Simulation summary

polar orthorhombic HfO2 (space group Pca2_1) with 3.12% of the cations replaced by Y and 1.56% of the anions replaced by F (cell relaxed to zero stress, single Hf31YO63F SQS, all units switched together via the tetragonal structure) was studied in DFT-LDA (remark: the same calculation in r2SCAN+rVV10 missed its lab check; real films switch at far lower fields), where its intrinsic coercive field from the path's steepest slope (forward) equals 17.9 MV/cm and its intrinsic coercive field from the path's steepest slope (backward) equals 17.8 MV/cm.
Au on Zr's site in HfZrO4 (Cmmm) was studied in r2SCAN with HSE06 band edges (remark: spin-orbit coupling matters here, and is left out; less sure for a partly filled d or f shell; a charge may not be stable; the host's gap may be too narrow), where its transition level above valence band (+1/0) equals 1.80 eV, its transition level below conduction band (+1/0) equals 3.49 eV, its transition level above valence band (0/-1) equals 1.88 eV and its transition level below conduction band (0/-1) equals 3.42 eV.
A (110)-oriented surface of WSi2 (tungsten disilicide) (C11b structure, unreconstructed) was studied in r2SCAN+rVV10 on rescaled PBEsol geometries (remark: not checked against measurements), where its surface energy equals 2.71 J/m².
Within r2SCAN+rVV10, the reaction N-H* + SiH2(NEt2)2 → N-SiH(NEt2)2* + H2 (SiH2(NEt2)2 = bis(diethylamino)silane) on a-Si3N4 with 4.3 NH2/nm² and 4.3 NH/nm² (cell footprint 2.33 nm²) (remark: one patch of a glass that a learned potential made; the slab has a lower form) is found to have a Bader charge of the reacting N atom at the transition state of -2.20 e and a Bader charge of the reacting Si atom at the transition state of 3.10 e.